Task: estimate the DFT (r2SCAN) result for Zr2Ni2Zn (space group Immm).
Answer: L* (CIELAB colour) 78, a* 1, CIELAB b* 1 and CIELAB chroma 2

Q: What does DFT (r2SCAN) give for Hf4C2O (space group C2/m)?
A: The L* (CIELAB colour) is 73, the a* is 0.00, the CIELAB b* is 7 and the CIELAB chroma is 7.

Q: What does DFT (r2SCAN) give for Pd<sub>6</sub>ZrMg (space group P4/mmm)?
A: The L* (CIELAB colour) is 83, the a* is -3, the CIELAB b* is 3 and the CIELAB chroma is 4.

Task: estimate the DFT (r2SCAN) result for BaPd2Au (space group R-3m).
Answer: L* (CIELAB colour) 74, a* 0.00, CIELAB b* 4 and CIELAB chroma 4

Task: estimate the DFT (r2SCAN) result for Ga<sub>4</sub>Cu<sub>4</sub>Mg<sub>3</sub> (space group Immm).
Answer: L* (CIELAB colour) 88, a* 1, CIELAB b* 3 and CIELAB chroma 3

Task: estimate the DFT (r2SCAN) result for AgRuMg<sub>4</sub>La<sub>2</sub> (space group Amm2).
Answer: L* (CIELAB colour) 80, a* 1, CIELAB b* 3 and CIELAB chroma 3

Q: What does DFT (r2SCAN) give for La3RhCu2In3 (space group P-62m)?
A: The L* (CIELAB colour) is 78, the a* is 1, the CIELAB b* is 0.00 and the CIELAB chroma is 1.

Q: What does DFT (r2SCAN) give for CaZr2S4 (space group Cmcm)?
A: The L* (CIELAB colour) is 57, the a* is 2, the CIELAB b* is 4 and the CIELAB chroma is 4.

Q: What does DFT (r2SCAN) give for Ga<sub>3</sub>Pd<sub>4</sub>YSr<sub>2</sub> (space group P-4m2)?
A: The L* (CIELAB colour) is 80, the a* is -3, the CIELAB b* is 8 and the CIELAB chroma is 9.

Q: What does DFT (r2SCAN) give for GaAuNb (space group P2<sub>1</sub>/m)?
A: The L* (CIELAB colour) is 78, the a* is -1, the CIELAB b* is 2 and the CIELAB chroma is 2.

Task: estimate the r2SCAN+rVV10 result for Sb<sub>3</sub>Te<sub>2</sub>Se<sub>2</sub> (space group C2/m).
Answer: L* (CIELAB colour) 83, a* 1, CIELAB b* -1 and CIELAB chroma 2

Task: estimate the DFT (r2SCAN) result for In<sub>3</sub>Zr<sub>2</sub> (space group P4/m).
Answer: L* (CIELAB colour) 76, a* 0.00, CIELAB b* -1 and CIELAB chroma 1

Q: What does DFT (r2SCAN) give for LaPdGa3 (space group Cmcm)?
A: The L* (CIELAB colour) is 76, the a* is 1, the CIELAB b* is 4 and the CIELAB chroma is 4.

Task: estimate the DFT (r2SCAN) result for Ga<sub>4</sub>CuPt<sub>3</sub>Ca<sub>2</sub> (space group P-4m2).
Answer: L* (CIELAB colour) 85, a* 0.00, CIELAB b* 8 and CIELAB chroma 8

Q: What does DFT (r2SCAN) give for AgNiZr (space group P4/nmm)?
A: The L* (CIELAB colour) is 77, the a* is -1, the CIELAB b* is -2 and the CIELAB chroma is 3.

Q: What does DFT (r2SCAN) give for In<sub>2</sub>Y (space group Imma)?
A: The L* (CIELAB colour) is 79, the a* is -2, the CIELAB b* is -2 and the CIELAB chroma is 3.

Q: What does DFT (r2SCAN) give for GaTa<sub>2</sub> (space group I4/mcm)?
A: The L* (CIELAB colour) is 77, the a* is 1, the CIELAB b* is 1 and the CIELAB chroma is 1.

Q: What does r2SCAN+rVV10 give for Y<sub>4</sub>GeTe<sub>3</sub> (space group I4/mmm)?
A: The L* (CIELAB colour) is 62, the a* is 0.00, the CIELAB b* is -1 and the CIELAB chroma is 1.

Q: What does DFT (r2SCAN) give for BaAg8Al4 (space group I4/mmm)?
A: The L* (CIELAB colour) is 84, the a* is 1, the CIELAB b* is 2 and the CIELAB chroma is 3.

Q: What does DFT (r2SCAN) give for AuNi<sub>2</sub>Sc<sub>6</sub> (space group Immm)?
A: The L* (CIELAB colour) is 77, the a* is 2, the CIELAB b* is 4 and the CIELAB chroma is 5.

Q: What does DFT (r2SCAN) give for Y4TiIr5 (space group P4/mmm)?
A: The L* (CIELAB colour) is 75, the a* is 4, the CIELAB b* is 8 and the CIELAB chroma is 9.

Task: estimate the DFT (r2SCAN) result for Zr8NS2 (space group C2/m).
Answer: L* (CIELAB colour) 79, a* -1, CIELAB b* 2 and CIELAB chroma 3

Q: What does DFT (r2SCAN) give for iridium trioxide (space group P6<sub>3</sub>22)?
A: The L* (CIELAB colour) is 76, the a* is 6, the CIELAB b* is 0.00 and the CIELAB chroma is 6.

Task: estimate the DFT (r2SCAN) result for Nb3BAs (space group Cmcm).
Answer: L* (CIELAB colour) 77, a* 0.00, CIELAB b* 4 and CIELAB chroma 4